According to r2SCAN, B on C's site next to Ge on Si's site in 4H-SiC (P63mc) (4H polytype, charge -1, on the C site with 4 Si at 1.89 Å and the Si site with 4 C at 1.89 to 1.90 Å, atom: Ge with 1 B at 1.95 Å and 3 C at 1.97 to 1.98 Å, part of the defect) has a net Bader charge on Ge in the ground state of 1.13 e.
According to r2SCAN, Ge on the Al site in AlSc (Pm-3m) has a Bader charge on Ge of -1.84 e, a Ge magnetic moment of 0 μB, an Ω$_{rel}$ of -1.3 Å³, a shortest Ge-Sc interatomic distance of 2.87 angstrom and a shortest Ge-Al interatomic distance of 3.45 angstrom.
According to r2SCAN, Ge diffusion via vacancies in Mo$_{3}$Si (Pm-3n) (on the Mo sublattice, in a pair with one Mo vacancy) has a q$_{Bader}$(Ge) at the transition state of -0.44 e, a Ge magnetic moment at the saddle point of 0 μB, a relaxation volume at the saddle point of -2.6 Å³, a shortest Ge–Mo separation in the transition-state geometry of 2.44 angstrom and a shortest Ge–Si separation in the transition-state geometry of 2.55 angstrom.
At the r2SCAN level, Ge on La's site next to Ge on La's site in hexagonal La2O3 (P-3m1) (charge -2, on the O site with 4 La at 2.37 to 2.45 Å, atom: Ge with 3 O at 1.83 to 2.10 Å, part of the defect) shows a net Bader charge on Ge in the ground state of 1.22 e.
At the r2SCAN level, a defect pair of In at a substitutional site and Bi at a substitutional site in Ge (at the experimental lattice parameters, charge state 0) shows a mean Bader charge on 3 Ge atoms at 3.1 Å from the defect centre of -0.13 e, a mean Bader charge on 3 Ge atoms at 3.4 Å from the defect centre of -0.02 e, a mean Bader charge on 5 Ge atoms at 4.3 Å from the defect centre of 0.00 e and a mean Bader charge on 3 Ge atoms at 5.0 Å from the defect centre of 0.00 e.
According to r2SCAN, Ge on the N site in N$_{3}$Nb$_{4}$ (I4/mmm) (most favorable crystallographically distinct site) has a Bader charge on Ge of -1.29 e, a Ge magnetic moment of 0 μB, an Ω$_{rel}$ of 14.2 Å³, a shortest Ge-Nb interatomic distance of 2.41 angstrom and a shortest Ge-N interatomic distance of 3.10 angstrom.
According to r2SCAN, a defect pair of Nb on the Zr site and Ge on the Zr site in monoclinic O$_{2}$Zr (charge -1, atom: Ge with 3 O at 1.94 to 2.03 Å, part of the defect) has a net Bader charge on Ge in the ground state of 1.43 e.
According to r2SCAN, Ge on the Si site in Si$_{2}$Ti (Cmcm) (most favorable crystallographically distinct site) has a Bader charge on Ge of -0.85 e, a Ge magnetic moment of 0 μB, an Ω$_{rel}$ of 2.6 Å³, a shortest Ge-Si interatomic distance of 2.44 angstrom and a shortest Ge-Ti interatomic distance of 2.59 angstrom.
At the r2SCAN level, Ge diffusion via vacancies in CHf (Fm-3m) (on the C sublattice, in a pair with one C vacancy) shows a q$_{Bader}$(Ge) at the transition state of -0.81 e, a Ge magnetic moment at the saddle point of 0 μB, a relaxation volume at the saddle point of 21.1 Å³, a shortest Ge–C separation in the transition-state geometry of 1.94 angstrom and a shortest Ge–Hf separation in the transition-state geometry of 2.50 angstrom.
According to r2SCAN, Ge on the N site in N$_{3}$Ta$_{4}$ (I4/mmm) (rocksalt superstructure with ordered vacancies, minimum over the inequivalent sites) has a Bader charge on Ge of -1.43 e, a Ge magnetic moment of 0 μB, an Ω$_{rel}$ of 14.2 Å³, a shortest Ge-Ta interatomic distance of 2.40 angstrom and a shortest Ge-N interatomic distance of 3.09 angstrom.
At the r2SCAN level, interstitial Ge (Ge$_\text{i}$) diffusion in CMo$_{2}$ (Pbcn) (lattice constants a < c < b) shows a q$_{Bader}$(Ge) at the transition state of -0.19 e, a Ge magnetic moment at the saddle point of 0 μB, a relaxation volume at the saddle point of 17.0 Å³, a shortest Ge–Mo separation in the transition-state geometry of 2.25 angstrom and a shortest Ge–C separation in the transition-state geometry of 2.77 angstrom.
At the r2SCAN level, Ge at an Ru site in a-Ru$_{70}$Ta$_{30}$ (averaged over sites) (remark: a learned potential made the glass) shows a Bader charge of Ge of -0.15 e, a Ge Bader volume of 13.9 Å³, a μ(Ge) of 0 μB and a nearest-neighbor distance of Ge of 2.46 angstrom.
According to r2SCAN, interstitial Ge (Ge$_\text{i}$) diffusion in NTa$_{2}$ (P-31m) has a q$_{Bader}$(Ge) at the transition state of -0.92 e, a Ge magnetic moment at the saddle point of 0 μB, a relaxation volume at the saddle point of 17.3 Å³, a shortest Ge–Ta separation in the transition-state geometry of 2.26 angstrom and a shortest Ge–N separation in the transition-state geometry of 2.78 angstrom.
According to r2SCAN, Ge at an interstitial site in AlCTi$_{2}$ (P6$_{3}$/mmc) has a Bader charge on Ge of -2.36 e, a Ge magnetic moment of 0 μB, an Ω$_{rel}$ of 9.8 Å³, a shortest Ge-Al interatomic distance of 2.39 angstrom and a shortest Ge-Ti interatomic distance of 2.83 angstrom.